First-principles data

Compound	Symmetry	System	Theory	Remark	Result
monoclinic ZrO2	P21/c	Cl on O's site next to Ga on Zr's site, in its lowest form at each charge	HSE	it may have changed its form; not checked against measurements	formation energy at -2% (001) biaxial strain relative to the unstrained crystal, q = 0 -36 meV
monoclinic HfO2	P21/c	Ca on Hf's site next to interstitial H, in its lowest form at each charge	HSE	the pair may not be bound; it may have changed its form; not checked against measurements	formation enthalpy change of the defect in charge state -3 with -2% equibiaxial strain in the (001) plane, Fermi energy at the valence-band edge 501 meV